Calculated properties

the gas-phase dissociative electron attachment e⁻ + CF3CH2 → CH2=CF2 + F⁻ (parent molecule: 2,2,2-trifluoroethyl radical) was studied in r²SCAN-D4//ωB97X-D3(BJ) (remark: not checked against measurements), where its 0 K thermochemical threshold energy equals -0.43 eV.
the gas-phase dissociation HfCpCl → HfCl + Cp was studied in ωB97M-V//ωB97X-D3(BJ) (remark: not checked against measurements; a ground state's spin is unsure; spin-contaminated), where its bond cleavage energy at 0 K equals 4.63 eV.
Within PBE0-D3(BJ), gaseous Ti(iPr)(OMe)3 is found to have a Ti-C bond length (central atom to ligand) of 2.085 Å, a Ti-O bond length (central atom to ligand) of 1.784 Å, an intrinsic atomic orbital charge on the central Ti of 1.43 e and a q(Ti) of the central atom from Bader analysis of 2.18 e.
an O vacancy near the HfO2/SiO2/Si0.75Ge0.25(001) interface (Si0.75Ge0.25 strained to Si) (2.6 Å into the amorphous SiO2 from interface 1, the upper (001) face of Si0.75Ge0.25 against SiO2, total charge 0, reaction: among the atoms of Si-Si + H2, a step that breaks H-H and forms Hf-O, Si-H and Si-H) was studied in r²SCAN+rVV10 (remark: one path at one site in one model; a more direct path may be much lower; not checked against measurements), where its activation energy of the reverse reaction equals 3.81 eV.
Within RPBE on r²SCAN geometries, Al interstitial in a-Ta50Si20N30 (relaxed from the largest voids, mean over sites) (remark: the same calculation in r2SCAN missed its lab check; a learned potential made the glass; other atoms move most in some hops; single hops understate the barrier to diffusion) is found to have a smallest single-jump activation barrier of 1.41 eV and a solution energy at the saddle point of the lowest-barrier hop, relative to bulk Al of 2.04 eV.
An O atom (bonded to 1 In and 2 Ga at 1.83 to 2.06 Å) in amorphous indium gallium zinc oxide with an atomic ratio of In:Ga:Zn = 2:2:1 (defect-free, quenched sample 2) was studied in LAK on r²SCAN geometries (remark: such values missed their lab check; a learned potential made the glass), where its NQCC C_Q for ¹⁷O equals 4.55 MHz.
the reaction Co(tmeda)Cl2* + Si* → Co(tmeda)Cl* + SiCl* on Co/Si-terminated CoSi(100) precovered with 14.1 Si per nm² (1.56 nm² cell, tmeda: tetramethylethylenediamine) was studied in rev-vdW-DF2 (remark: the surface itself rearranges), where its cobalt-chlorine distance in the activated complex (bond being broken) equals 2.95 Å, its Cl-Si bond length in the transition state (forming bond) equals 2.80 Å, its imaginary frequency of the transition state (magnitude, rigid slab) equals 99 1/cm, its transition-state net Bader charge of the adsorbate equals -0.67 e and its zero-point energy contribution to the forward activation barrier equals -0.04 eV.
SiH3 adsorbed on Si-terminated NiSi2(111) precovered with 3.3 acac per nm² (1.54 nm² cell, acac: acetylacetonate) was studied in rev-vdW-DF2, where its shortest adsorbate-surface Si-Si bond length equals 2.33 Å and its longest silicon-hydrogen bond length in the adsorbate equals 1.50 Å.
substitutional Ag on the W site in freestanding 2H-WS2 monolayer was studied in r²SCAN+rVV10 (remark: such values missed their lab check), where its charge-state transition level (+1/0) referenced to the VBM equals 0.30 eV, its charge-state transition level (+1/0) under the CBM equals 1.67 eV, its position of the +1/0 defect transition level relative to E_vac equals -5.65 eV, its charge-state transition level (0/−1) referenced to the VBM equals 1.32 eV, its charge-state transition level (0/−1) under the CBM equals 0.65 eV and its position of the 0/-1 defect transition level relative to E_vac equals -4.63 eV.
A sulfur–fluorine defect pair (S_O–F_i) in m-HfO2 (charge -1, on the O site with 3 Hf at 2.04 to 2.14 Å, atom: S with 4 Hf at 2.41 to 2.73 Å, 1 F at 2.61 Å and 9 O at 2.61 to 3.06 Å, part of the defect) was studied in r2SCAN, where its net Bader charge on S in the ground state equals -1.10 e.
An O atom (bonded to 3 In and 1 Ga at 1.88 to 2.25 Å) in amorphous indium gallium zinc oxide with an atomic ratio of In:Ga:Zn = 5:1:3 (defect-free, quenched sample 2) was studied in HSE06 on r²SCAN geometries (remark: such values missed their lab check; a learned potential made the glass), where its NQCC C_Q for ¹⁷O equals 2.38 MHz.
W(OH)F4* dissociation into WF4* and OH* on W(110) was studied in rev-vdW-DF2, where its tungsten-oxygen distance in the activated complex (bond being broken) equals 2.76 Å, its imaginary frequency of the transition state (magnitude, rigid slab) equals 26 1/cm, its transition-state net Bader charge of the adsorbate equals -1.56 e and its zero-point energy contribution to the forward activation barrier equals 0.00 eV.
Within r²SCAN+rVV10, V/1H-MoSe2 free-standing monolayer with one Se2 double vacancy, both Se atoms of a column removed (one V atom) (at the transition state for passing through) is found to have a perpendicular distance from the mid-plane of the sheet of 0.06 Å, a V Bader charge of 1.04 e, a site-projected moment of V (Hirshfeld scheme) of 0.67 Bohr magnetons, a total spin moment of the cell of 1 Bohr magnetons, a minimum V–Mo distance of 2.13 Å and a minimum V–Se distance of 2.34 Å.
the Al + Sr system (two neutral atoms in free space) (lowest electronic state found, spin-unrestricted) was studied in scalar-relativistic CCSD(T) (remark: unlike r2SCAN's), where its net unpaired electron count at an internuclear distance of 0.35 Å equals 1, its net unpaired electron count at an internuclear distance of 0.8 Å equals 1, its net unpaired electron count at an internuclear distance of 1.8 Å equals 3 and its net unpaired electron count at an internuclear distance of 2.8 Å equals 1.
The reaction Si2H6 → SiH2(SiH3)* + H* (opening one of the surface's Si-O bonds) on dehydrated surface of amorphous SiO2 bearing strained, exposed Si centers and 1.4 free OH groups per square nanometer (1.45 nm² cell, gas at 10 Pa) was studied in transition-state theory on HSE06-D3(BJ)//r²SCAN+rVV10 (remark: r2SCAN+rVV10 missed its lab check on sticking probabilities; a lower, reacted state exists; one patch of a glass that a learned potential made; the slab has a lower form), where its k_B T² d ln k/dT for the reaction from the adsorbed state at 250 °C equals 0.42 eV, its lg(k/s⁻¹) for the reaction starting from the adsorbed state, 250 °C equals 6.7, its log10(k_rev/s⁻¹) at 250 °C equals -3.1 and its base-10 logarithm of the per-site forward rate in s⁻¹ at 250 °C, assuming no reverse reaction equals 0.8.
Within harmonic transition-state theory on r²SCAN+rVV10//rev-vdW-DF2, CH3C(CH2)(CH3)N* dissociation into CH3C(CH3)N* and CH2* on Mo(321) (remark: the same calculation in rev-vdW-DF2 missed its lab check on barriers) is found to have a log10(k_1/s⁻¹), forward step, T = 200 °C of 5.6, a log10(k_1/s⁻¹), forward step, T = 300 °C of 7.1, a log10(k_1/s⁻¹), forward step, T = 400 °C of 8.1 and a log10 k_b (s⁻¹ per site, unit coverages) at 300 °C of 6.2.
A freestanding 0.73-nm-thick (110)-oriented thin film of Au (Fm-3m) (5 atomic layers) was studied in r2SCAN, where its DOS at E_F equals 0.275 states/(eV atom).
An H atom (neighbours Ga at 1.64 Å (which has 3 O), Ga at 1.90 Å (3 O); nearest O at 2.71 and 2.73 Å) at an O vacancy holding two H (charge +2; as one H on metal and a hydroxyl; the missing O was bonded to 2 Ga and 1 Zn; nearest metals Ga at 1.7 Å, Ga at 1.9 Å, In at 4.0 Å, Ga at 4.0 Å and Zn at 4.2 Å) in low-density amorphous InGaZnO4 (5.24 g/cm³) was studied in HSE06 on r²SCAN geometries (remark: such values missed their lab check, which had only other elements; a learned potential made the glass), where its ²H quadrupole coupling constant C_Q equals 0.081 MHz and its η (EFG) equals 0.15.
An F atom (bonded to Ru of the surface; F-surface Ru 2.10 Å) of reacted ClF3 (split into ClF2 (on Ru) and F (on Ru)) on Ru(0001)-(1×1)-H with H in all fcc hollows (coverage 0.99 per nm²) was studied in r²SCAN on r²SCAN+rVV10 geometries (remark: other products may be lower), where its F Bader charge (ground state) equals -0.57 e, its Bader charge on F in the core-hole state, including the charge of the hole equals -0.02 e and its change in adsorbate Bader electron population from the ground state to the core-hole state (overestimates electron transfer) equals 0.52.
the NH2/Ir(211) adsorption system was studied in RPBE//rev-vdW-DF2 (remark: the same calculation in rev-vdW-DF2 missed its lab check), where its formation energy w.r.t. NH3(g) + H2(g) equals -0.83 eV.
Within r²SCAN+rVV10, the reaction N-H* + MgCp2 → N-Mg(C5H5)* + CpH (first ligand exchange) on β-Si3N4(0001) with 6.0 surface NH2 and 6.0 surface NH species per square nanometre (1.50 nm² cell) (remark: this method missed its lab check on barriers; a higher saddle may lie on the way; includes a rearrangement after desorption) is found to have an overall energy barrier including desorption (largest rise from any state to a later one) of 1.36 eV.
Within r²SCAN-D4//ωB97X-D3(BJ), the gas-phase dissociative electron attachment e⁻ + GeH3(SH) → GeH2(SH) + H⁻ (remark: not checked against measurements) is found to have a 0 K thermochemical threshold energy of 2.62 eV.
the gas-phase reaction Si(NMe2)4 + H2O → Si(NMe2)3(OH) + HNMe2 was studied in transition-state theory on ωB97M(2)//PBE0-D3(BJ) (remark: not checked against measurements; the barrier from the reactants' complex may be much higher), where its log10(k_obs/s⁻¹) under pseudo-first-order conditions, 100 Pa co-reactant, 200 °C equals -9.6, its log10(k_obs/s⁻¹) under pseudo-first-order conditions, 100 Pa co-reactant, 300 °C equals -7.6 and its log10(k_obs/s⁻¹) under pseudo-first-order conditions, 100 Pa co-reactant, 400 °C equals -6.1.
Within LDA on r²SCAN+rVV10 geometries, a shorted capacitor of polar (Pca21) Hf0.5Zr0.5O2 (111) between Ru(0001) electrodes (6 cation planes thick, ordered alloy, hcp Ru strained to fit the film, abrupt single-domain model, polarization counted from cubic fluorite, with 1 O removed for each outermost cation at its top interface, polarized toward the top interface) (remark: not checked against measurements) is found to have an out-of-plane electric field E_z inside the film (negative if antiparallel to P) of -1.6 MV/cm.
An In atom (bonded to 4 O; 2.91 Å from the defect) at interstitial H (charge +1; as a hydroxyl; nearest metals Zn at 2.3 Å, In at 2.6 Å, In at 2.6 Å, Zn at 2.6 Å and In at 2.9 Å) in non-crystalline In-Zn oxide of metal composition In:Zn = 2:1 was studied in LAK on r²SCAN geometries (remark: such values missed their lab check, which had only other elements; a learned potential made the glass), where its ¹¹⁵In C_Q equals -187 MHz.
Within B2GP-PLYP-D3(BJ)//ωB97X-D3(BJ), the gas-phase dissociative ionization e⁻ + TiMeCl → TiCl⁺ + CH3 + 2 e⁻ (remark: not checked against measurements) is found to have a 0 K thermochemical threshold energy of 9.66 eV.
Within HSE06 (partly with r²SCAN force constants) + T-matrix and Boltzmann transport, hydrogen substituting for oxygen (HO) in corundum (Al2O3) (charge -1, H relaxed off the site, like an interstitial beside a vacancy, no free-carrier scattering, 1e20 defects/cm³) (remark: the same calculation in r2SCAN missed its lab check on dopants that give free carriers; the defect's scattering is probably a little low) is found to have a κ_L (⊥ c, 300 K) of 28.3 W m⁻¹ K⁻¹ and a κ_ph(300 K) along c of 28.8 W m⁻¹ K⁻¹.
Within scalar-relativistic r²SCAN, the Kr + Ir system (two neutral atoms in free space) (lowest electronic state found, positive if the Ir end is positive) is found to have a μ(R = 0.8 Å) of -0.52 D, a μ(R = 0.9 Å) of -0.97 D, a μ(R = 1 Å) of -0.84 D, a μ(R = 1.1 Å) of -0.20 D, a μ(R = 1.2 Å) of 0.21 D and a μ(R = 1.3 Å) of 0.34 D.
Within PBEsol, indium- and lanthanum-codoped wurtzite AlN, with 12.5% and 12.5% of cation sites occupied, respectively (stress-free, one quasi-random Al36In6La6N48 cell) (remark: the same calculation in r2SCAN+rVV10 missed its lab check) is found to have an ε_∞,⊥ of 5.74 and an ε_∞,∥ of 5.92.
Within PBE0-D3(BJ)//ωB97X-D3(BJ), the gas-phase dissociative electron attachment e⁻ + triaz → (CH3)2CHNNN⁻ + iPr (parent molecule: the neutral radical of the 1,3-diisopropyltriazenido ligand) (remark: not checked against measurements) is found to have a 0 K thermochemical threshold energy of 0.62 eV.
polar orthorhombic (Pca21) Hf0.5Zr0.5O2 with Ce on 6.25% of the cation sites ((001) film at -2% biaxial strain, one quasi-random Hf15Zr15Ce2O64 cell, uniform polarization reversal with oxygen crossing the cation planes, through Pbcm) was studied in r2SCAN (remark: the same calculation in r2SCAN+rVV10 missed its lab check; real films switch at far lower fields), where its forward intrinsic coercive field (maximum-slope estimate from the switching path) equals 18.5 MV/cm and its E_c,int from the path's maximum slope, backward direction equals 18.5 MV/cm.
The band of the bend of GeH bonded to Ge and two Si (2 modes per cell) at the reacting site before the step Cl* + H* → HCl(g) (at the two atoms of one dimer (Ge-Cl and Ge-H)) on otherwise adsorbate-free Si(001)(2×1) (2.4 nm² cell) was studied in r²SCAN+rVV10 (remark: not checked against measurements; this method's intensities are noisy on Si and Ge, and weak ones by twofold or more), where its infrared intensity per cell for polarization perpendicular to the surface equals 0.0 km/mol.